First-principles data

Within CCSD(T)//PBE0-D3(BJ), the gas-phase reaction IrI4 → IrI3 + I (remark: not checked against measurements; a ground state's spin is unsure; the program warned about an electronic state) is found to have a bond strength as the dissociation enthalpy at T = 298 K of 158.4 kJ/mol.
Within CCSD(T)//PBE0-D3(BJ), the gas-phase reaction SiH3(OAc) → SiH3 + OAc (remark: not checked against measurements; the program warned about an electronic state) is found to have a bond strength as the dissociation enthalpy at T = 298 K of 478.5 kJ/mol.